Computed values

- amorphous In-Ga-Zn-O (In:Ga:Zn = 5:1:6), O atom (bonded to 1 In and 3 Zn; 3.09 Å from the defect) at interstitial H (charge -1; as H on metal; nearest metals In at 1.9 Å, Zn at 1.9 Å, Zn at 2.4 Å, In at 2.5 Å and Ga at 3.2 Å): LAK on r2SCAN geometries (remark: such values missed their lab check; a learned potential made the glass; usually not the lowest form at this charge; the sign means little, as η is near 1) electric quadrupole coupling constant C_Q of the O-17 nucleus 1.92 MHz
- amorphous In-Ga-Zn-O (In:Ga:Zn = 4:1:1), O atom (bonded to 3 In and 1 Ga; 3.52 Å from the defect) at interstitial H (charge -1; as H on metal; nearest metals In at 1.9 Å, In at 2.2 Å, In at 2.5 Å, In at 2.6 Å and Zn at 3.2 Å): HSE06 on r2SCAN geometries (remark: such values missed their lab check; a learned potential made the glass; usually not the lowest form at this charge; includes a lasting rearrangement of the glass) electric quadrupole coupling constant C_Q of the O-17 nucleus 2.30 MHz
- InGaZnO4 in a low-density amorphous state at 4.75 g/cm³, O atom (bonded to 2 Ga and 1 Zn; 3.44 Å from the defect) at interstitial H (charge +1; as a hydroxyl; nearest metals Ga at 2.3 Å, Ga at 2.6 Å, In at 2.7 Å, Ga at 2.9 Å and Ga at 3.1 Å): HSE06 on r2SCAN geometries (remark: such values missed their lab check; a learned potential made the glass; includes a lasting rearrangement of the glass) electric quadrupole coupling constant C_Q of the O-17 nucleus 4.95 MHz
- amorphous In-Ga-Zn oxide (In:Ga:Zn = 2:1:2), O atom (bonded to 2 In and 1 Zn at 1.88 to 2.17 Å), defect-free, quenched sample 1: r2SCAN with semicore states (remark: such values missed their lab check; a learned potential made the glass) electric quadrupole coupling constant C_Q of the O-17 nucleus 2.75 MHz
- a-InZnO (In:Zn = 1:2), O atom (bonded to 3 In and 1 Zn at 2.13 to 2.21 Å), defect-free quenched configuration #1: DFT-r2SCAN (remark: such values missed their lab check; a learned potential made the glass) electric quadrupole coupling constant C_Q of the O-17 nucleus 2.38 MHz, electric-field-gradient (EFG) asymmetry η 0.09
- amorphous In-Ga-Zn oxide (In:Ga:Zn = 4:2:3), O atom (bonded to 1 Ga and 2 Zn; 3.83 Å from the defect) at interstitial H (charge +1; as a hydroxyl; nearest metals In at 2.6 Å, In at 2.7 Å, Zn at 2.9 Å, In at 3.2 Å and In at 3.3 Å): LAK on r2SCAN geometries (remark: such values missed their lab check; a learned potential made the glass; the sign means little, as η is near 1) electric quadrupole coupling constant C_Q of the O-17 nucleus -2.88 MHz
- amorphous In-Zn oxide (In:Zn = 1:1), O atom (bonded to 1 In and 3 Zn; 3.73 Å from the defect) at interstitial H (charge -1; as H on metal; nearest metals Zn at 1.8 Å, In at 1.9 Å, Zn at 2.0 Å, Zn at 3.0 Å and In at 3.1 Å): HSE06 on r2SCAN geometries (remark: such values missed their lab check; a learned potential made the glass; it may ionize in a larger cell; usually not the lowest form at this charge; the sign means little, as η is near 1) electric quadrupole coupling constant C_Q of the O-17 nucleus -2.33 MHz
- amorphous In-Ga-Zn oxide (In:Ga:Zn = 1:2:1), O atom (bonded to 1 In and 2 Ga at 1.85 to 2.14 Å), defect-free, quenched sample 1: r2SCAN with semicore states (remark: such values missed their lab check; a learned potential made the glass) electric quadrupole coupling constant C_Q of the O-17 nucleus 6.17 MHz